Simulation summary

ScLuP2O8 [I-4m2] by mBJ (remark: doubtful) → hole mass (harmonic mean over directions) 7.672 m_e
cubic BAs [F-43m], ε_biax = +3% in the (001) plane, all other strains zero by WC → hole mass (harmonic mean over directions) 0.215 m_e